When MgHfGe3O9 [R-3] is calculated with r2SCAN, the G is 123 GPa and the tensile modulus is 311 GPa.
We ran r2SCAN on NiPt2 [Pnma] and found that its E_form of the lowest-energy stoichiometric antisite pair is 0.09 eV.
We ran r²SCAN+rVV10 on ordered K0.875Li0.125Si [Pa-3] and found that its ρ_calc is 1.76 g/cm³, its energy relative to the most stable decomposition products is -20 meV per atom and its cohesive energy is 3.09 eV per atom.
When RhCu12Ga3 [Pmm2] is calculated with r2SCAN, the mean atomic volume is 12.1 A^3/atom.
We ran r2SCAN on CaCu3Rh4O12 [Im-3] and found that its mean atomic volume is 10.1 A^3/atom.
We ran r²SCAN+rVV10 on Na8As2S [C2/m] and found that its net magnetic moment μ is 0.00 μ_B/atom.
We ran r2SCAN on the (02-21) surface of TiTa3Re4 [R-3m] and found that its work function φ is 4.05 eV.
We ran r2SCAN on AgSO4 [C2/c] and found that its ρ_calc is 4.02 g/cm³, its energy relative to the most stable decomposition products is -18 meV per atom and its cohesive energy is 3.88 eV per atom.
We ran PBEsol on the Ni-Rh-Pb compound NiRhPb3 [Pnma] and found that its ΔH_f is 0.04 eV per atom.
When hafnium iridium nitride (Hf2IrN2) [I4/mmm] is calculated with r2SCAN, the net magnetic moment μ is 0.00 μ_B/atom.
When cobalt aluminum silicide (Co4Al5Si) [C2/m] is calculated with r2SCAN, the ΔH_f is -0.38 eV per atom.
When the (100) facet of Gd-Rh compound Gd7Rh17 [P-43m] is calculated with r2SCAN, the work function φ is 3.99 eV.
We ran r²SCAN+rVV10 on Ag in an interstitial position (Ag_i) in magnesium tin selenide (Mg2SnSe4) [Fd-3m] (remark: in a cell of 14 atoms) and found that its binding energy (BE) of one additional Ag atom is -0.75 eV and its ΔV_rel(Ag_i) is 27.9 Å3.
When Ta3RhGe2C [Fd-3m] is calculated with r2SCAN, the ρ_calc is 13.37 g/cm³, the cohesive energy is 6.94 eV per atom and the density of states at the Fermi energy is 0.413 per eV per atom.
We ran r²SCAN+D4 on P2S7 [P-1] and found that its ρ_calc is 2.19 g/cm³ and its energy relative to the most stable decomposition products is -8 meV per atom.
When Nb3AsS6(0001) surface [P63/mcm] is calculated with r2SCAN, the specific surface energy is 0.10 J/m2.
When silver copper aluminum telluride (AgCuAl2Te4) [I-4] is calculated with r²SCAN+rVV10, the ΔH_f is -0.39 eV per atom.
We ran r2SCAN on Ti9GeS16 [P-3m1] and found that its net magnetic moment μ is 0.14 μ_B/atom.
When ordered Ge0.2Si0.8 [R3m] is calculated with HSE06+D3, the mean atomic volume is 20.0 A^3/atom.
When magnesium beryllium tin arsenide (MgBeSn2As4) [I-4] is calculated with r²SCAN+rVV10, the mean atomic volume is 24.6 A^3/atom.
We ran r²SCANh on Ag15CuGa8B8O32 [C2] and found that its calculated bandgap energy is 1.03 eV.
We ran r2SCAN on ordered Na0.5Li0.5BaB6Se [C2221] and found that its mean surface energy of the equilibrium morphology is 0.74 J/m2, its percentage area of the main crystallographic form in the equilibrium habit is 63 %, its flatness of the Wulff polyhedron is 3.86, its Wulff shape elongation is 1, its Wadell sphericity of the Wulff polyhedron is 0.69 and its E_form (5 nm NP) is -0.535 eV per atom.
We ran the study of adsorption in HSE06+D4 (starting from r²SCAN's structures) on the (331) facet of lithium iridium oxide (Li2IrO3) [C2/m] (slab: large) and found that its energy of adsorption of CO from the D4-corrected HSE06 hybrid functional is -2.49 eV.
When the (100) facet of magnesium indium tin nitride (MgIn2SnN4) [I-4] is calculated with r²SCAN+rVV10, the specific surface energy is 1.42 J/m2.
We ran r2SCAN on the Ti-V-Tc-Co compound TiV2Tc2Co [P-3m1] and found that its mean atomic volume is 13.5 A^3/atom.
When the (101) facet of Co-Al compound CoAl3 [Pnma] (nonmagnetic calculation) is calculated with r2SCAN, the work function φ is 3.78 eV.
We ran r2SCAN on tetragonal Fe3B [I-4] and found that its ρ_calc is 7.53 g/cm³, its energy relative to the most stable decomposition products is 37 meV per atom, its cohesive energy is 5.19 eV per atom and its density of states at the Fermi energy is 0.51 per eV per atom. Experimentally, it has a density of 7.3 g/cm³ (tetragonal, theoretical density).
When lead mercury aluminum telluride (PbHg6Al8Te20) [I-4] is calculated with r²SCAN+rVV10, the ρ_calc is 6.05 g/cm³, the energy relative to the most stable decomposition products is 32 meV per atom and the cohesive energy is 2.88 eV per atom.
When TlZnRhSe3 [R3m] is calculated with r2SCAN, the G is 30 GPa and the tensile modulus is 78 GPa.
When the (001) surface of ZrW4Al [P4/nmm] is calculated with r2SCAN, the work function φ is 3.37 eV.
When BeGeSb2(114) surface [I-42d] is calculated with r²SCAN+rVV10, the specific surface energy is 0.88 J/m2.
When K4Ba8SbAs3O4 [P1] is calculated with r²SCAN+rVV10, the mean atomic volume is 29.4 A^3/atom.